Q: What does HSE06 hybrid DFT give for Li2Na2O6TeZn (#70)?
A: The energy of formation is -1.62 eV per atom.

Q: What does r2SCAN meta-GGA give for C2MoTi (#187)?
A: The energy of formation is -0.44 eV per atom.

As measured, Ni2P (hexagonal, P-62m) has a formation enthalpy of -184.9 kJ/mol (298 K).
Q: What does r2SCAN meta-GGA give for Ni2P (Pnma)?
A: The energy of formation is -0.47 eV per atom.

Q: What does r2SCAN meta-GGA give for Zr19Te20 (R3m)?
A: The energy of formation is -1.02 eV per atom.